Calculated properties

Q: What does DFT-PBEsol give for Mo4AlC3 (space group P63/mmc) (-1.5% uniaxial strain along [11-20])?
A: The density of states N(E) averaged over approximately E_F ± 0.4 eV is 0.688 states/eV per atom, the E_strained − E_unstrained is 2.593 meV atom⁻¹ and the longitudinal stress in uniaxial tension (+) or compression (−) is -4.268 GPa.

Task: estimate the WC result for BaSrHf2O6 (space group Fm-3m).
Answer: conduction-band effective mass 0.45 m0